First-principles data

According to DFT-PBEsol, RbMg3ZnPAs2 [Pmm2] has a theoretical Eg of 1.04 eV.
At the LAK level, La2Rh3Ge [R-3m] (-4.5% biaxial strain in the (0001) plane) shows a density of electronic states g(E) within roughly 0.2 eV on either side of the Fermi level of 0.519 states/eV per atom.
At the DFT-PBEsol level, CdHg₂Zn₂Se₅ [I4̄m2] (+2% biaxial strain in the (001) plane) shows a lowest zone-center optical phonon frequency (negative if imaginary) of 23.88 cm^-1.
According to PBEsol+DMFT, titanium aluminide [Pm3̄m] (on the lattice of FeAl) has a max. long-lived d moment (PM state) of 0.143 Bohr magnetons, a largest instantaneous d-shell magnetic moment of 1.660 Bohr magnetons and a m*/m_band of 1.163.
At the rVV10 level, ZrSn₂S₅Se [P3m1] (remark: without LO-TO splitting) shows a highest phonon wavenumber at q = 0 (without LO–TO splitting) of 326 cm^-1.
At the BEEF-vdW level, 2H-tantalum disulfide (+1.5% uniaxial strain along [11-20]) shows a density of electronic states g(E) within roughly 0.2 eV on either side of the Fermi level of 0.821 states/eV per atom, a strain energy of 2.154 meV atom⁻¹ and a σ (uniaxial, tension positive) of 2.237 GPa.
At the SevenNet-l3i5 (machine-learned potential) level, PdAu₂ [C2/m] shows a lowest zone-center optical phonon frequency (negative if imaginary) of 65.55 cm^-1.
According to BEEF-vdW, LuInV2O8 [I-4] has an elastic Debye temperature θD of 406.1 K.
According to PET-OMat-S+D3(BJ) (machine-learned potential), W₃MoS₂Se₆ [P3m1] (+1.5% biaxial strain in the (0001) plane, other dimensions held) has a lowest zone-center optical phonon frequency (negative if imaginary) of 14.94 cm^-1.
At the BEEF-vdW level, TiMoSSe₃ [P3m1] shows a theoretical Eg of 0.00 eV.
At the DFT-HSE06 level, InAlSb₂ [Cmmm] (remark: doubtful: it includes the strain energy of another functional's geometry) shows a formation enthalpy of 0.10 eV/atom.
According to RS-DDH, MgCd₂BeS₄ [Pm] has a theoretical Eg of 3.47 eV.